Calculated properties

[r2SCAN meta-GGA] V4Mo3Rh [Pmmm, #47]: bulk modulus = 241 GPa
[r2SCAN meta-GGA] YMg14Cu [Amm2, #38]: density of states at the Fermi level = 0.42 per eV per atom
[r2SCAN meta-GGA] WCo7 [P-6m2, #187]: occupation n_5d per W atom = 5.1, W 5d-band center vs. EF (occupied states) = -3.75 eV, occupation n_3d per Co atom = 7.8, Co 3d-band center vs. EF (occupied states) = -2.48 eV
[r2SCAN meta-GGA] ordered CaIn0.5Al0.5 [P4/mmm, #123]: density of states at the Fermi level = 0.47 per eV per atom